Rb<sub>3</sub>NdBi<sub>2</sub>Se<sub>6</sub> (No. 12) was studied in r²SCAN+rVV10, where its electron effective mass along [100] equals 0.41 m_0, its electron m* (∥ b) equals 0.45 m_0 and its out-of-plane (⊥ ab) electron effective mass m* equals 4.2 m_0.

Within r²SCAN, Y3PtAl3 (C2/m) is found to have a real relative permittivity (n² − k²) at 633 nm of -1.4 and an absorptive part ε<sub>2</sub> of the complex permittivity for 633 nm light of 14.

Cu<sub>6</sub>Zn<sub>3</sub>Sn<sub>3</sub>Se<sub>4</sub>S<sub>8</sub> (No. 8) was studied in r²SCAN, where its average Cu Bader charge equals 0.50 e, its average Zn Bader charge equals 0.90 e, its average Sn Bader charge equals 1.42 e, its average Se Bader charge equals -0.72 e and its average S Bader charge equals -0.88 e.

Within r²SCAN, K<sub>2</sub>Ca<sub>2</sub>PoO<sub>6</sub> (No. 12) is found to have a formation energy from the elements of -2.03 eV/atom.

Within r²SCAN+rVV10, orthorhombic CsLaMgTe3 (Cmcm) is found to have an EFG V<sub>zz</sub> (Cs) of 1.43 ×10²¹ V/m², a η<sub>Q</sub>(Cs) of 0.21, a modulus of the cesium nuclear quadrupole coupling e²Qq/h of 0.118 MHz, a highest pure quadrupole resonance frequency of cesium of 0.025 MHz, an EFG V<sub>zz</sub> (La) of 4.94 ×10²¹ V/m² and a η<sub>Q</sub>(La) of 0.28.

Within r²SCAN+rVV10, C<sub>5</sub>H<sub>12</sub>CdCl<sub>3</sub>N (No. 9) is found to have a 2p orbital population per C atom (occupied states) of 3.1, a mean energy of the filled carbon 2p states measured from the valence band edge of -3.41 eV, a 3p orbital population per Cl atom (occupied states) of 5.7 and a mean energy of the filled chlorine 3p states measured from the valence band edge of -1.04 eV.

Within r²SCAN, Rh<sub>4</sub>CuGe<sub>2</sub> (No. 166) (remark: metallic, and in good metals electrons carry most of the heat) is found to have a B/G of 2.64, a longitudinal sound velocity v<sub>L</sub> of 5.50 km/s, a sound velocity v<sub>T</sub> (shear mode) of 2.76 km/s, an average sound velocity of 3.10 km/s, a Debye temperature T<sub>D</sub> of 381 K and a minimum lattice contribution to the thermal conductivity of 1.0 W/(m K).

Within r²SCAN, Ba<sub>2</sub>BiZnO<sub>6</sub> (No. 225) is found to have a calculated band gap with SOC of 0.00 eV.

C<sub>10</sub>H<sub>16</sub>N<sub>2</sub>O<sub>9</sub>S<sub>3</sub> (No. 2) was studied in r²SCAN+rVV10 shifted to the HSE06 gap, where its long-wavelength index of refraction equals 1.68, its clamped-ion dielectric permittivity ε(∞) equals 2.82, its refractive index at 589 nm equals 1.70, its birefringence Δn at long wavelengths equals 0.122, its 589 nm birefringence equals 0.132 and its Abbe coefficient equals 45.

Within r²SCAN+U, TiV2O6 (C2/m) is found to have a shortest V–O distance of 1.68 Å and a shortest Ti–O distance of 1.95 Å.

Within r²SCAN, YPt<sub>2</sub>CuAl (No. 119) (remark: metallic, and in good metals electrons carry most of the heat) is found to have a B/G of 4.46, a longitudinal sound velocity v<sub>L</sub> of 4.08 km/s, a sound velocity v<sub>T</sub> (shear mode) of 1.69 km/s, an average sound velocity of 1.92 km/s, a Debye temperature T<sub>D</sub> of 219 K and a minimum lattice contribution to the thermal conductivity of 0.61 W/(m K).

Within r²SCAN, GaSiTe (R-3m) is found to have a r2SCAN gap without SOC of 0.82 eV.

Within r²SCAN, MnNi<sub>5</sub>Ga<sub>2</sub> (No. 139) is found to have a shortest Ni–Ga distance of 2.47 Å, a shortest Mn–Ni distance of 2.52 Å and a Ni–Ni nearest-neighbor distance of 2.52 Å.

Within r²SCAN shifted to the HSE06 gap, LaIrSe3 (Pnma) is found to have a calculated absorption onset energy minus bandgap of 0.45 eV, a direct absorption onset at α = 10 μm⁻¹ of 1.74 eV, a direct optical absorption coefficient α at λ = 589 nm of 35 per μm and an ideal solar conversion efficiency of a 0.5 micron thick PV cell without phonon-assisted absorption of 23.2 %.

Y<sub>3</sub>AgAu<sub>2</sub>In<sub>3</sub> (No. 189) was studied in r²SCAN, where its R(450 nm) equals 48 %, its R(550 nm) equals 53 %, its R(633 nm) equals 60 % and its R(650 nm) equals 59 %.

Within r²SCAN, LiAg<sub>2</sub>(BF<sub>4</sub>)F<sub>2</sub> (No. 1) is found to have a mean atomic volume of 12.7 Å3/atom.

TlAlF<sub>4</sub> (No. 123) was studied in r²SCAN shifted to the HSE06 gap, where its direct absorption onset at α = 1 μm⁻¹ equals 5.53 eV, its calculated absorption onset energy minus bandgap equals 0.06 eV, its direct absorption onset at α = 10 μm⁻¹ equals 5.58 eV, its direct optical absorption coefficient α at λ = 589 nm equals 0.00 per μm and its ideal solar conversion efficiency of a 0.5 micron thick PV cell without phonon-assisted absorption equals 0.0 %.

Within r²SCAN+U, SrLaFe<sub>2</sub>O<sub>6</sub> (No. 11) is found to have an average Sr Bader charge of 1.63 e, an average La Bader charge of 2.17 e, an average Fe Bader charge of 1.94 e and an average O Bader charge of -1.28 e.

Ruddlesden-Popper Ba<sub>3</sub>Zr<sub>2</sub>S<sub>7</sub> (No. 139) was studied in r²SCAN+rVV10, where its electron eff. mass (ab plane) equals 0.20 m_0.

Ba<sub>6</sub>Ge<sub>2</sub>ON (No. 225) was studied in r²SCAN+rVV10, where its free-carrier plasma frequency equals 2.28 eV, its √⟨v_F²⟩ equals 2.92 ×10⁵ m/s and its ρλ equals 30.0 ×10⁻¹⁶ Ω m².

Within r²SCAN+rVV10 shifted to the HSE06 gap, CsMgCl<sub>3</sub> (No. 194) is found to have a long-wavelength index of refraction of 1.68, a clamped-ion dielectric permittivity ε(∞) of 2.82, a refractive index at 589 nm of 1.70, a birefringence Δn at long wavelengths of 0.003, a 589 nm birefringence of 0.003 and an Abbe coefficient of 53.

Within r²SCAN, ZnSnF<sub>4</sub> (No. 2) is found to have a mean atomic volume of 13.6 Å3/atom.

Ca2YbCu2O4Br2 (I4/mmm) was studied in HSE06, where its calculated electronic band gap equals 0.00 eV.

Within r²SCAN, AuHf<sub>3</sub>N<sub>2</sub> (No. 194) is found to have a C<sub>abs</sub>/V of a small sphere in water (400–700 nm) of 22 μm²/μm³ and a C<sub>abs</sub>/V of a small sphere in water (700–1350 nm) of 4.7 μm²/μm³.

Within r²SCAN+rVV10, K<sub>2</sub>BiHCl<sub>6</sub> (No. 1) is found to have an energy above the convex hull of 47 meV per atom, a crystal binding energy relative to isolated atoms of 3.01 eV/atom, a density ρ of 2.96 g/cm³ and a ΔE<sub>f</sub> with SOC of -1.506 eV/atom.

ScIn<sub>2</sub> (No. 141) was studied in r²SCAN, where its bare intraband plasma frequency ħω_p equals 3.43 eV, its unscreened plasma energy (minimum over polarisation directions) equals 2.41 eV, its lowest plasmon excitation energy equals 12.43 eV, its quasi-static Q<sub>LSPR</sub> (−ε<sub>1</sub>/ε<sub>2</sub>) at 633 nm equals 0.27, its fraction of incident sunlight absorbed by an opaque specimen equals 37 % and its visible light transmission (VLT) through a 10 nm film equals 19 %.

Within r²SCAN, Ba<sub>2</sub>IrGe<sub>2</sub> (No. 12) is found to have a B<sub>0</sub> of 38 GPa.

Sr<sub>2</sub>LaFe<sub>2</sub>O<sub>7</sub> (No. 139) was studied in r²SCAN+U, where its perceptual lightness L* equals 42, its CIELAB a* equals 2, its CIELAB b* (+ yellow, − blue) equals -11 and its CIELAB chroma equals 11.

La<sub>2</sub>IrAuGa (No. 11) was studied in r²SCAN, where its perceptual lightness L* equals 76, its CIELAB a* equals 0.00, its CIELAB b* (+ yellow, − blue) equals 4 and its CIELAB chroma equals 4.

Ni<sub>4</sub>RhCu<sub>7</sub> (No. 2) was studied in r²SCAN, where its free-carrier plasma frequency equals 2.57 eV, its √⟨v_F²⟩ equals 2.11 ×10⁵ m/s, its ρλ equals 19.1 ×10⁻¹⁶ Ω m², its smallest principal plasma frequency equals 2.10 eV, its max. plasma freq. equals 2.82 eV and its best-axis ρλ equals 16.3 ×10⁻¹⁶ Ω m².

Eu2Cu6P5 (I4/mmm) was studied in r²SCAN, where its ε<sub>2</sub>^inter(3 eV) equals 13 and its ε<sub>2</sub>^inter(5 eV) equals 8.4.

La<sub>3</sub>BO<sub>3</sub>N<sub>2</sub> (No. 62) was studied in r²SCAN shifted to the HSE06 gap, where its long-wavelength index of refraction equals 2.23, its clamped-ion dielectric permittivity ε(∞) equals 4.97, its refractive index at 589 nm equals 2.31, its birefringence Δn at long wavelengths equals 0.065, its 589 nm birefringence equals 0.092 and its direct absorption onset at α = 1 μm⁻¹ equals 3.17 eV.